{"formula": "Heusler MnCo2Si", "case": "indium incorporated on the manganese sublattice, on 1 of 8 sublattice sites", "xc": "HSE06", "remark": "doubtful: it includes the strain energy of another functional's geometry", "ΔE_sub [eV]": 2.32}
{"formula": "monoclinic HfTiVSe6", "sg": "Cm, #8", "xc": "r²SCAN+D3(BJ)", "cell length a [Å]": 13.65, "lattice constant b [Å]": 3.573, "lattice parameter c [Å]": 8.695, "density [g/cm^3]": 6.173, "mean nearest-neighbor separation [Å]": 2.550, "conventional-cell β [deg]": 107.7}
{"formula": "tetragonal Rb2NaHoF6", "sg": "I4/m, #87", "case": "cesium incorporated on the rubidium sublattice, on 1 of 6 sublattice sites", "xc": "r²SCAN", "net spin magnetisation per cell [μB]": 12, "maximum local spin moment [μB]": 3.889}
{"formula": "monoclinic Ni7Al3", "sg": "C2/m, #12", "case": "(010) slab, 7.3 Å thick film", "xc": "r²SCAN", "density of states within about 0.2 eV of the Fermi energy [states/eV per atom]": 0.796}